germanium and cerium co-doped tetragonal-phase Hf$_{0.5}$Zr$_{0.5}$O$_2$ (P42/nmc), at 3.12% and 3.12% of cation sites, respectively, fully relaxed Hf$_{15}$Zr$_{15}$GeCeO$_{64}$ supercell, one special quasi-random structure by LDA (remark: the same calculation in r2SCAN+rVV10 missed its lab check; functionals disagree widely) => direction-averaged clamped-strain static permittivity 36.9, minimum principal static dielectric constant (clamped, constant strain) 23.0, ε$_2$^S (static, ε$_1$^S ≤ ε$_2$^S ≤ ε$_3$^S, principal values) 40.2, greatest principal value of the static relative permittivity tensor at zero strain change 47.5
tetragonal (P42/nmc) Hf0.75Zr0.25O2 with Ca on 3.12% of the cation sites and compensating vacancies on 1.56% of the O sites, stress-free, one quasi-random Hf23Zr8CaO63 cell by r2SCAN+rVV10 (remark: this method missed its lab check; linear only in small fields; functionals disagree widely) => direction-averaged clamped-strain static permittivity 59.6, minimum principal static dielectric constant (clamped, constant strain) 19.3, ε$_2$^S (static, ε$_1$^S ≤ ε$_2$^S ≤ ε$_3$^S, principal values) 75.4, greatest principal value of the static relative permittivity tensor at zero strain change 84.0